Within PBEsol ΔSCF on r2SCAN+rVV10 geometries, a C atom (bonded to 3 H and C; C-C 1.53 Å; 0.6 Å above the adsorbate-free surface's top heavy atom) of intact adsorbed GaEt3 on bare, unpassivated amorphous InGaZnO₄ (surface concentration Γ = 0.86 nm⁻²) (remark: not checked against measurements; one small patch, and a learned potential made the glass; partly dissociated, with a bond stretched by over 18%; at best metastable, as a reacted form is lower) is found to have a C 1s BE shift from TEGa vapor (reference atom: C bonded to 3 H and C) of -0.42 eV.
Within transition-state theory on r2SCAN-D4//PBE0-D3(BJ), the gas-phase reaction Ge(NMe2)4 + H2S → Ge(NMe2)3(SH) + HNMe2 (remark: not checked against measurements; the barrier from the reactants' complex may be much higher) is found to have a common logarithm of the pseudo-unimolecular rate constant in s⁻¹ at 200 °C with the co-reactant at 100 Pa of -3.9, a common logarithm of the pseudo-unimolecular rate constant in s⁻¹ at 300 °C with the co-reactant at 100 Pa of -2.8 and a common logarithm of the pseudo-unimolecular rate constant in s⁻¹ at 400 °C with the co-reactant at 100 Pa of -2.1.